SevenNet-l3i5 (machine-learned potential) predicts that Pd9Pt2Mn (P-3m1, No. 164) (remark: without LO-TO splitting) has a highest phonon wavenumber at q = 0 (without LO–TO splitting) of 205 cm-1.

PET-OMat-S (machine-learned potential) predicts that PdCoSi2 (P21, No. 4) (remark: without LO-TO splitting) has a highest phonon wavenumber at q = 0 (without LO–TO splitting) of 353 cm-1.

PBE+U predicts that CuPb2O2Br (R-3m, No. 166) (remark: without LO-TO splitting) has a highest phonon wavenumber at q = 0 (without LO–TO splitting) of 590 cm-1.

LDA gives AlLaH6 (R-3m, No. 166) (+1% biaxial strain parallel to (0001)) (remark: without LO-TO splitting) a highest phonon wavenumber at q = 0 (without LO–TO splitting) of 1610 cm-1.

MACE-MPA-0 (machine-learned potential) predicts that AlIrRuTi (P4mm, No. 99) ((110) plane strained biaxially by +3.6%, remaining dimensions unchanged) (remark: without LO-TO splitting) has a highest phonon wavenumber at q = 0 (without LO–TO splitting) of 303 cm-1.

PBEsol gives Zn3MgO4 (Amm2, No. 38) (under uniaxial strain of -3.6% in the [010] direction, other dimensions fixed) (remark: without LO-TO splitting) a highest phonon wavenumber at q = 0 (without LO–TO splitting) of 578 cm-1.

SevenNet-l3i5+D3(BJ) (machine-learned potential) gives AlGaP2 (P3m1, No. 156) (remark: without LO-TO splitting) a highest phonon wavenumber at q = 0 (without LO–TO splitting) of 422 cm-1.

PET-OMat-S (machine-learned potential) gives titanium(IV) oxide (P42/nmc, No. 137) (remark: without LO-TO splitting) a highest phonon wavenumber at q = 0 (without LO–TO splitting) of 625 cm-1. As measured, TiO2 (rutile, P42/mnm) has a highest zone-centre phonon of 826 cm⁻¹ (single crystal, B2g mode).